Calculated properties

Calculations on tetragonal La4Se5Y in I4/m with r²SCAN yield an atomic volume of 27.5 Å³ per atom. Calculations on a Sn-for-Sc substitution (SnSc) in tetragonal CuO4Ra2Sc in P4/mmm (1 out of 4) with DFT-LDA (remark: doubtful) yield a cell spin magnetic moment of 0.001 μB and a maximum spin magnetic moment on a single atom of 0.000 μB. Calculations on a H-for-O substitution (HO) (site 1 of 2) in trigonal Mg2O4Si in P-3m1 (1 out of 24) with MACE-MPA-0 (machine-learned potential) yield a substitution energy E_sub of 6.03 eV. With GGA-PBEsol, we obtain for monoclinic Hf4MgN8Zn3 in C2 (remark: doubtful: it relaxed to a cell whose proportions differ from the given one's by over 8%) an atomic volume of 13.4 Å³ per atom.